First-principles data

AlAuBaSi2 (Imm2) by r²SCAN => formation energy from the elements -0.44 eV per atom
Rb2ReBr6 (Fm-3m) by r²SCAN+rVV10 => volume per atom 31.3 Å³ per atom
MnLiF3 (P2_1) by r²SCAN => volume per atom 11.7 Å³ per atom
GaLi3As2 (Pn-3m) by r²SCAN => theoretical band-gap energy 0.00 eV